Simulation summary

crystal & case & theory & result \\
\hline
first TS in the Si-O bond-breaking reaction of HF$_2$⁻(aq) with the SiO$_2$ model cluster Si(OH)$_3$-OSiH$_3$ & 3 further explicit waters, etchant at 1 mol/L, associative path; at this point: Si-F forms and H transfer & B3LYP-D4/C-PCM & internuclear distance of the scissile Si–O bond to the leaving group 1.674 Å; magnitude of the unstable-mode frequency 171 1/cm; bond-forming Si–F distance 2.186 Å; bond angle between the attacking and departing groups 176 ° \\
first transition state in the aqueous cleavage of the Si-O bond of SiF2-O in the ring SiF2O(SiH2O)2 (a cluster model of strained SiO2) by H3PO4 & 3 further explicit waters, etchant at 1 mol/L, associative path; at this point: Si-O forms & B3LYP-D4/C-PCM & internuclear distance of the scissile Si–O bond to the leaving group 1.638 Å; magnitude of the unstable-mode frequency 105 1/cm; bond-forming Si–O distance 2.243 Å; bond angle between the attacking and departing groups 81 ° \\
third intermediate in the aqueous cleavage of the Si-O bond of Si(NH2)2(OH)-OSiH3 (a cluster model of silicon oxynitride) by water & 3 further explicit waters, in pure water, associative path; at this point: adduct & B3LYP-D4/C-PCM & internuclear distance of the scissile Si–O bond to the leaving group 1.747 Å \\
pre-reaction complex of the gas-phase reaction Si(CH$_3$)$_3$(OCH$_3$) + Si(OH)(CH$_3$)(OSiH$_3$)$_2$ → Si(CH$_3$)(OSiH$_3$)$_2$(OSi(CH$_3$)$_3$) + CH$_3$OH & singlet; second reactant: a molecular model of a silanol beside a methyl; surface modeled: a low-k organosilicate & ωB97X-D3(BJ) & r(Si–O) of the scissile bond 1.68 Å; Si–O Mayer BO (bond cleaved in the reaction) 0.96; r(H–O) of the scissile bond 0.98 Å; H–O Mayer BO (bond cleaved in the reaction) 0.89; Si–O distance (bond formed in the reaction) 3.77 Å; Mayer bond order (MBO) of the Si–O bond created during the reaction 0.00 \\
the second intermediate in the aqueous cleavage of the Si-O bond of SiF3-OSiH3 (a cluster model of SiO2) by water (helped by H2SO4) & 3 further explicit waters, etchant at 1 mol/L, its parts already together, associative path; at this point: adduct & B3LYP-D4/C-PCM & internuclear distance of the scissile Si–O bond to the leaving group 1.683 Å \\
gas-phase protolysis Si(CH3)3(N(CH3)2) + CH3OH → Si(CH3)3(OCH3) + HN(CH3)2 & - & ωB97X-D3(BJ) & Si-O bond length in the first product (bond formed by the reaction) 1.66 Å; Mayer bond order (MBO) of the newly formed Si–O bond in the first product 1.12; Si Hirshfeld charge (first product) 0.43 e; H–N internuclear separation for the new bond in the second-listed product 1.01 Å; Mayer bond index for the H-N bond formed in the second product 0.98 \\
second intermediate in the cleavage of the Si–O bond of the SiO$_2$ cluster model SiF$_3$-OSiH$_3$ by H$_2$PO$_4$⁻ in aqueous solution & 3 further explicit waters, etchant at 1 mol/L, associative path; at this point: adduct & B3LYP-D4/C-PCM & internuclear distance of the scissile Si–O bond to the leaving group 1.750 Å \\
first transition state in the aqueous cleavage of the Si-O bond of Si(OH)3-OPO(OH)2 (a cluster model of phosphosilicate glass) by HF2⁻ & 3 further explicit waters, etchant at 1 mol/L, associative path; at this point: Si-F forms and 2 H transfers & B3LYP-D4/C-PCM & internuclear distance of the scissile Si–O bond to the leaving group 1.659 Å; magnitude of the unstable-mode frequency 193 1/cm; bond-forming Si–F distance 2.230 Å; bond angle between the attacking and departing groups 84 ° \\
the gas-phase reaction SiCl3(CH2CH2CH3) + Si(OCH3)(OSiH3)3 → SiCl2(OCH3)(CH2CH2CH3) + SiCl(OSiH3)3 & second reactant: a molecular model of a methoxy group; surface modeled: silica & ωB97X-D3(BJ) & Si-O bond length in the first product (bond formed by the reaction) 1.62 Å; Mayer bond order (MBO) of the newly formed Si–O bond in the first product 1.26; Si Hirshfeld charge (first product) 0.42 e; Si–Cl internuclear separation for the new bond in the second-listed product 2.06 Å; Mayer bond index for the Si-Cl bond formed in the second product 1.12; q$_{Hirshfeld}$(Si) at the reaction site in the second product 0.57 e \\
the second intermediate in the aqueous cleavage of the Si-O bond of SiF3-OSi(OSiH3)3 (a cluster model of SiO2) by acid hydrolysis with H3O⁺ & 3 further explicit waters, etchant at 1 mol/L, associative path; at this point: adduct & B3LYP-D4/C-PCM & internuclear distance of the scissile Si–O bond to the leaving group 1.650 Å \\
second intermediate in the aqueous cleavage of the Si-O bond of Si(OH)3-OH by HF & 3 further explicit waters, etchant at 1 mol/L, associative path; at this point: adduct & B3LYP-D4/C-PCM & internuclear distance of the scissile Si–O bond to the leaving group 1.857 Å; d(Si–F) of the new bond 1.712 Å; angle between the newly formed bond and the leaving-group bond 179 ° \\
the second transition state in the aqueous cleavage of the Si-O bond of Si(OH)F2-OSiH3 (a cluster model of SiO2) by water (helped by NH3) & 3 further explicit waters, etchant at 1 mol/L, associative path; at this point: Si-O breaks & B3LYP-D4/C-PCM & internuclear distance of the scissile Si–O bond to the leaving group 2.576 Å; magnitude of the unstable-mode frequency 110 1/cm \\